DFT results

HSE06 gives a vacancy–strontium defect pair (V(O)–Sr(Zr)) in m-zirconia (charge -1, spin 1/2, on the O site with 3 Zr at a mean 2.09 Å, about C1 symmetry, nucleus: Zr with 7 O at 2.04 to 2.29 Å, 3.53 Å from the atom with the most spin) (remark: hardly checked against measurements for such a metal; much of the isotropic part may be the PAW potential's error; the isotropic part is numerically unsure by about 3 MHz; the orbital term is left out, and may be large; the isotropic part lacks core polarization) an isotropic ⁹¹Zr hyperfine coupling a of -9.26 MHz.